Computed values

RPBE on r2SCAN+rVV10 geometries gives a short-circuited metal-insulator-metal stack (metal: Al(111), insulator: wurtzite AlN(0001)) (8 cation planes thick, fcc Al strained to fit the film, abrupt single-domain model, polarized from bottom to top, with one N moved from the film's outermost layer into the electrode at the bottom interface, one per 58 Å², neutral cell) (remark: not checked against measurements; an electrode reconstructed) an energy to transfer that N atom into the electrode of 1.53 eV.
B2GP-PLYP-D3(BJ)//ωB97X-D3(BJ) predicts that the gas-phase dissociative electron attachment e⁻ + RuCl(CO)4 → RuCl(CO)3⁻ + CO (remark: not checked against measurements) has a 0 K thermochemical threshold energy of -2.06 eV.
HSE06 on r2SCAN geometries gives an extra Li atom in amorphous Al2SiO5 (charge 0, mean over cells' lowest sites) (remark: not checked against measurements; a learned potential made the glass; charge or spin leaves the guest in some cells; an electronic state is unsure) an E_sol vs. isolated Li atom of -1.78 eV.
scalar-relativistic MP2 predicts that a free pair of neutral yttrium and lutetium atoms (lowest state found, referenced to the free atoms) (remark: not checked against measurements; far from CCSD(T), as second order isn't enough) has a potential energy of interaction with the atoms 1.6 Å apart of 15.86 eV and a potential energy of interaction with the atoms 1.8 Å apart of 6.307 eV.
r2SCAN predicts that nitrogen replacing oxygen paired with carbon replacing aluminum (N_O–C_Al) in α-Al2O3 in #167 (charge 0, C1 symmetry, local vibrational mode: the 3rd highest of 3) (remark: its lab check passed, but had no case like this) has an isotopic shift in harmonic frequency on replacing the defect's ¹⁴N with ¹⁵N of -10.2 cm⁻¹ and a ¹²C→¹³C isotope shift of the harmonic frequency for the defect's C atom of -4.4 cm⁻¹.
TASK on r2SCAN geometries gives the IDB* configuration of the (10-10) inversion domain boundary in hexagonal CdSe in #186 (translation state displaced in-plane from the ideal structure, recurring with a period of 30 Å) (remark: not checked against measurements; a shift away from the gap comes only from the repetition) a calculated BGN of -0.012 eV, a valence-band offset relative to the perfect crystal (positive when the edge is higher) of 0.009 eV and a conduction-band-edge shift with respect to the defect-free crystal, ΔE_CBM of 0.021 eV.
HSE06 + Boltzmann transport with a constant mean free path predicts that hexagonal PdMgY in #189 (cell and coordinates from the r²SCAN meta-GGA) (remark: not checked against measurements) has an orbital contribution to the transverse MR ratio (3-axis avg., B·λ = 100 T·nm) of 3.6 %, an orbital contribution to the transverse MR ratio (3-axis avg., B·λ = 1000 T·nm) of 65 %, an orbital Δρ/ρ (B ∥ I, three-axis average, Bℓ = 100 T nm) of 2.2 % and an orbital Δρ/ρ (B ∥ I, three-axis average, Bℓ = 1000 T nm) of 32 %.
ωB97M-V//ωB97X-D3(BJ) gives the gas-phase reaction Hf(CH3O)(MeCp)2(CH3) + Si(OH)(NH2)3 → Hf(OSi(NH2)3)(CH3O)(MeCp)2 + CH4 (second reactant: a molecular model of a silanol on nitride; surface modeled: silicon nitride) (remark: not checked against measurements) an enthalpy change from reactants to products at 298 K of -185.1 kJ mol⁻¹, a reaction free energy ΔG at 100 °C and 1 bar of -163.4 kJ mol⁻¹, a reaction free energy ΔG at 200 °C and 1 bar of -156.3 kJ mol⁻¹, a reaction free energy ΔG at 300 °C and 1 bar of -148.8 kJ mol⁻¹ and a reaction free energy ΔG at 400 °C and 1 bar of -141.1 kJ mol⁻¹.
r2SCAN predicts that chromium replacing gallium (Cr_Ga) in wurtzite GaN (N↑ − N↓ equivalent to 2 μB at q = +1 and 3 μB at q = 0) (remark: such barriers missed their lab check, and real ones can be far lower) has a classical electron capture barrier at charge +1 from the configuration coordinate diagram of 0.00 eV, a non-radiative electron-capture barrier by Marcus theory, starting from charge state +1 of 0.00 eV, a classical barrier to hole trapping by the defect in charge state 0, from configuration-coordinate curves of 0.58 eV and a Marcus-theory energy barrier to hole capture, initial charge 0 of 0.52 eV.
HSE06-D3(BJ)//r2SCAN+rVV10 with a CCSD(T) cluster correction gives the reaction Si2H5* + H* → SiH2* + SiH4(g) (elimination from an adsorbed fragment; the group's SiH3 leaves with the other site's H, and its Si atom bonds to that site) at two bonded surface atoms (Ge-Si2H5 and Ge-H) on otherwise H-covered Si(110) (1.25 nm² cell) (remark: not checked against measurements; a lower path may exist) an Ea of 2.80 eV and a ΔE‡_rev (adsorbed products → TS) of 1.40 eV.
r2SCAN+rVV10 gives one H2 molecule in amorphous HfO2 network (lowest-energy interstitial site of one cell, centre 2.1 Å from the nearest pristine host atom, shortest contact with the host H···O 1.97 Å, static configuration) (remark: a learned potential made the glass; for the intact gas, which may also react with the glass) a sum of the net Bader charges of the molecule's atoms of -0.01 e, a molecular bond length of 0.753 angstrom, a maximum atomic displacement of the glass of 0.23 angstrom and an E_strain (glass) of 0.15 eV.
ωB97M-V//ωB97X-D3(BJ) gives the gas-phase dissociation PhCN⁻ → Ph⁻ + CN (parent molecule: benzonitrile) (remark: not checked against measurements) a dissociation energy at 0 K of 4.99 eV.
PBEsol at r2SCAN's lattice gives interstitial N next to interstitial O in diamond cubic Si in Fd-3m (charge -1, Cs symmetry, local vibrational mode: the 3rd highest of 5, mainly a stretch of Si-N) a harmonic vibrational frequency (64-site supercell, single k-point) of 772 cm⁻¹.
rev-vdW-DF2 predicts that NiP3 in Im-3 (remark: not checked against measurements) has a ΔHf(298 K) from Ni(s) and P(s, black), harmonic approximation of -0.328 eV per atom.
RPBE//rev-vdW-DF2 gives conversion of surface-bound cyclo[C(CHCH3)CHCHCHCH] to cyclo[C(CHCH2)CHCHCHCH] by O adatoms, with OH* as co-product, on Co(0001) an activation energy relative to the separately adsorbed reactants of 1.27 eV.
transition-state theory on r2SCAN+rVV10 predicts that the reaction [C2H4S2]H* + Ru(EtCp)2 → [C2H4S2]Ru(EtCp)* + EtCpH (Ru(EtCp)2 = bis(ethylcyclopentadienyl)ruthenium) at a full inhibitor layer of 1,2-ethanedithiol (bound by ethanedithiol → C2H5S2* + ½ H2; 3.2 per nm²) on bare Ru(0001) (1.57 nm² cell, gas at 10 Pa) (remark: not checked against measurements; with estimated vibrations) has a log10 of the prefactor of the reaction from the adsorbed state in s⁻¹ at 250 °C of 12.8 and a log10 of the first-order rate constant for reaction of the adsorbed species, in s⁻¹, at 250 °C of -4.8.